Computed values

4H-SiC, substitutional Be on the C site, cubic-like C lattice site (k), N↑ − N↓ = 2 at charge +2 and 3 at charge +1 (moments in μB), local-minimum but not lowest-energy structure at charge +2
functional: DD-r2SCAN
remark: it has rearranged away from the named sites; one charge is never the lowest (negative U); such values missed their lab check
relaxation energy (charge +2, from the geometry of charge +1): 1.02 eV
relaxation energy (charge +1, from the geometry of charge +2): 1.20 eV